PET-OMat-S (machine-learned potential) gives a two-dimensional (2D) nanosheet of NiPSeS₂ (remark: not the ground state; doubtful: the cell and its end members may not have kept one structure) an E_mix (reference: NiPS₃ and NiPSe₃ sheets of the same type) of 7.513 meV/atom.